DFT results

With harmonic transition-state theory on rev-vdW-DF2, we obtain for bond scission in HCOOH* to give HCO* and OH* on Mo(110) with a pre-existing N(CH3)2 adlayer of density 2.7 nm⁻² (A = 1.12 nm²) (remark: this method missed its lab check on clean surfaces' barriers; any barrier to entering the layer is left out) a decadic logarithm of the reactive sticking coefficient at 300 °C in the absence of blocking by the layer of 0.0.